Computed values

- amorphous In-Ga-Zn oxide (In:Ga:Zn = 2:1:2), O atom (bonded to 1 Ga and 3 Zn at 1.87 to 2.47 Å), defect-free, quenched sample 1: LAK on r2SCAN geometries (remark: such values missed their lab check; a learned potential made the glass) NQCC C_Q for ¹⁷O 2.52 MHz